With r²SCAN, we obtain for monoclinic Y4C7 (space group P2_1/c) (temp. 600 K) a phonon frequency below which 50% of the heat is carried of 71 1/cm and a phonon frequency below which 90% of the heat is carried of 183 1/cm. With r²SCAN+U, we obtain for tetragonal NiAlCrO4 (space group P4_122) (remark: without LO-TO splitting) a maximum zone-center phonon frequency (no LO-TO splitting) of 758 1/cm.